optB86b-vdW predicts that NbW3S7Se (space group P3m1) (uniaxial [1-100] strain of +2%, laterally clamped) has a mean density of states in a window of roughly ±0.4 eV centred on E_F of 0.192 states/eV per atom.
DFT (r2SCAN) gives AuCuSn2 (space group R3) (+2% biaxial strain in the (0001) plane, other dimensions held) a mean density of states in a window of roughly ±0.4 eV centred on E_F of 0.352 states/eV per atom, a strain energy per atom of 9.481 meV atom⁻¹ and an average in-plane stress (σ_xx + σ_yy)/2 (tensile > 0) of 3.680 GPa.
DFT (PBE) predicts that Hf3TaSe7Te (space group P3m1) (uniaxial [0001] strain of +3%, laterally clamped) has a mean density of states in a window of roughly ±0.4 eV centred on E_F of 0.276 states/eV per atom.
DFT (PBE) gives Zr2CN (space group Fd-3m) a mean density of states in a window of roughly ±0.4 eV centred on E_F of 0.257 states/eV per atom and a total energy with respect to the R-3m-ordered phase of 0.064 meV atom⁻¹.
DFT (PBEsol) gives MgAl3B8 (space group Pmmm) (remark: doubtful) a mean density of states in a window of roughly ±0.4 eV centred on E_F of 0.105 states/eV per atom.
DFT (PBEsol) gives ordered Na0.5Li0.5Fe2O3 (space group P-3m1) a mean density of states in a window of roughly ±0.4 eV centred on E_F of 0.569 states/eV per atom, a spin polarization ratio near the Fermi energy of -58.67 % and a max. atomic spin moment m_s of 3.805 μB.
DFT (PBE) predicts that Hf2TiMoSi2 (space group P2_1/m) (+1.2% (010) biaxial strain) has a mean density of states in a window of roughly ±0.4 eV centred on E_F of 0.597 states/eV per atom, a spin polarization ratio near the Fermi energy of -10.13 %, a max. atomic spin moment m_s of 0.275 μB, a strain energy per atom of 3.774 meV atom⁻¹ and an average in-plane stress (σ_xx + σ_yy)/2 (tensile > 0) of 2.877 GPa.
DFT (PBE) predicts that ordered Cd2SnS2Te0.5Se0.5 (space group Amm2) (remark: doubtful) has a mean density of states in a window of roughly ±0.4 eV centred on E_F of 0.166 states/eV per atom.
DFT (PBEsol) predicts that PbSi2Ge3 (space group Cm) (lattice fixed to that of SnSi2Ge3) has a mean density of states in a window of roughly ±0.4 eV centred on E_F of 0.095 states/eV per atom.
WC predicts that FeTe (space group Cmcm) (lattice fixed to that of VTe) has a mean density of states in a window of roughly ±0.4 eV centred on E_F of 1.510 states/eV per atom and a max. atomic spin moment m_s of 2.603 μB. When unstrained FeTe (P4/nmm) is measured, the ordered moment is 2.3 μB (for Fe, approximate).
WC predicts that ordered Ta0.5Nb0.5P (space group P3m1) has a mean density of states in a window of roughly ±0.4 eV centred on E_F of 0.540 states/eV per atom.
DFT (r2SCAN) gives In3Cu5O4 (space group Cm) (P = 1.5 GPa) (remark: doubtful) a mean density of states in a window of roughly ±0.4 eV centred on E_F of 0.179 states/eV per atom.
DFT (PBEsol) predicts that RbOs2O6 (space group Fd-3m) (uniaxial [001] strain of +3%, laterally clamped) has a mean density of states in a window of roughly ±0.4 eV centred on E_F of 0.637 states/eV per atom, a strain energy per atom of 8.485 meV atom⁻¹ and a uniaxial stress (tension positive) of 6.524 GPa.
DFT (PBEsol) gives NbMoN2 (space group P-6) (-0.5% uniaxial strain along [11-20]) a mean density of states in a window of roughly ±0.4 eV centred on E_F of 0.528 states/eV per atom, a strain energy per atom of 0.240 meV atom⁻¹ and a uniaxial stress (tension positive) of -1.246 GPa.
PBE+D3(BJ) gives W3VS8 (space group P-6m2) ((0001) biaxial strain, ε_∥ = -2.25%, ε_⊥ = 0) a mean density of states in a window of roughly ±0.4 eV centred on E_F of 0.178 states/eV per atom, a spin polarization ratio near the Fermi energy of -15.13 %, a max. atomic spin moment m_s of 0.611 μB, a strain energy per atom of 16.90 meV atom⁻¹ and an average in-plane stress (σ_xx + σ_yy)/2 (tensile > 0) of -7.110 GPa.
PBE+D3 predicts that Au5CuSn6 (space group P-3m1) (+1.6% (0001) biaxial strain) has a mean density of states in a window of roughly ±0.4 eV centred on E_F of 0.346 states/eV per atom.